LDA predicts that an ultrathin sheet of Cu<sub>2</sub>CrS<sub>4</sub> (P-42m) (1 layer) (remark: doubtful: it includes the strain energy of another functional's geometry) has an E<sub>f</sub> of -0.3 eV atom⁻¹.
PBEsol gives a film with its surfaces parallel to the (110) planes of MgY<sub>2</sub>Au (about 8 Å thick, with Cu for the outermost Au) a calculated E<sub>gap</sub> of 0.0 eV.